Within PBE, VMn4Si2 (space group P42nm) is found to have a cell length a of 6.543 Å and a unit-cell parameter c of 3.926 Å.

Within PET-OMat-S (machine-learned potential), Si11C (space group Cm, no. 8) is found to have a volume per atom of 18.5 Å³ per atom.

Within PBEsol, Na3SbTe4 (space group Pm-3m, no. 221) (on the lattice of Ag3SbTe4) is found to have an elastic stiffness constant C11 of 163.8 GPa, an elastic stiffness constant C12 of 15.07 GPa and an elastic stiffness constant C44 of -12.26 GPa.

Within CHGNet 0.3.0 (machine-learned potential), MoHfO5 (space group Amm2, no. 38) is found to have a volume per atom of 14.6 Å³ per atom.

Within MACE-MPA-0+D3(BJ) (machine-learned potential), Sn3ZrS8 (space group C2/m, no. 12) is found to have a lowest optical phonon frequency at Γ (imaginary shown as negative) of 31.09 cm^-1.

NiRuSi2 (space group Pmc2_1, no. 26) was studied in PBE, where its heat of formation equals -0.56 eV atom⁻¹.

Within r²SCAN, Mn3CaGe4O12 (space group Im-3, no. 204) is found to have a largest on-site spin moment of 4.550 μB.

Within mBJ, SnMg2SiO6 (space group R3, no. 146) (on the lattice of Mg2GeSiO6) is found to have a theoretical band gap of 5.87 eV.